First-principles data

## AgPSe (space group Pnma)
HSE06+SOC results
intrinsic carrier density at 300 K: 7.2e+18 cm^-3
intrinsic carrier density at 600 K: 3.1e+19 cm^-3
intrinsic carrier density at 900 K: 6.9e+19 cm^-3